compound, space group, functional, remark, energy of mixing from InAl4As4Sb and GaAl4As4Sb in the R3m structure [meV/atom]
InGaAl8As8Sb2, Pm, DFT-LDA, doubtful: it includes the strain energy of another functional's geometry, -1.092